Computed values

## clean (0001) facet of Ru, (1-ethyl-1,4-cyclohexadiene)(ethylbenzene)ruthenium adsorbed on a full inhibitor layer of pyridine (bound by pyridine → pyridine*; 2.5 per nm²), less one molecule per cell,, 1.57 nm² cell
transition-state theory on optB88-vdW//r²SCAN+rVV10 results
remark: not checked against measurements; with estimated vibrations
Arrhenius activation energy of molecular desorption (250 °C): 1.36 eV
log10 of the rate constant of molecular desorption in s⁻¹ (150 °C): 2.3
log10 of the rate constant of molecular desorption in s⁻¹ (250 °C): 5.5
log10 of the rate constant of molecular desorption in s⁻¹ (350 °C): 7.6